Computed values

Al2Ga3PAs4 (Cm), point defect O_i^×, 30 atoms per supercell
functional: r2SCAN
displacement d_max of the most displaced host atom: 0.487 Å

LuSi2TaO8 (I-4), point defect V_O^× (site 1 of 2), 24 atoms per supercell
functional: PBE
displacement d_max of the most displaced host atom: 0.239 Å

Rb (Im-3m), point defect O_i^×, 32 atoms per supercell
functional: PBEsol
displacement d_max of the most displaced host atom: 1.154 Å

Ba4Cu2O3S3 (P1), neutral F interstitial, 36-atom cell
functional: PBE
displacement d_max of the most displaced host atom: 0.344 Å

rutile SnO2 (P4_2/mnm), point defect O_i^×, 24 atoms per supercell
functional: PBEsol
displacement d_max of the most displaced host atom: 0.726 Å

Si5GeN8 (Pm), neutral F interstitial, 28-atom cell
functional: r2SCAN
displacement d_max of the most displaced host atom: 0.416 Å

CrKS2 (R-3m), point defect S_i^×, 28 atoms per supercell
functional: PBE
displacement d_max of the most displaced host atom: 0.745 Å

AlB2-type YB2, point defect C_i^×, biaxially strained by -1% in the (0001) plane, cell of 36 atoms
functional: PBE
displacement d_max of the most displaced host atom: 0.464 Å

CdSe (Fm-3m), point defect H_i^×, 32 atoms per supercell
functional: PBE
displacement d_max of the most displaced host atom: 0.237 Å

KH2OBr3 (Pc), point defect V_K^×, 28 atoms per supercell
functional: PBEsol
displacement d_max of the most displaced host atom: 1.077 Å

AlGaNAs (P3m1), point defect V_Al^×, 36 atoms per supercell
functional: PBE
displacement d_max of the most displaced host atom: 0.535 Å

ZnKP (P6_3/mmc), point defect Zn_i^×, biaxially strained by -1% in the (0001) plane, cell of 24 atoms
functional: PBE
displacement d_max of the most displaced host atom: 0.510 Å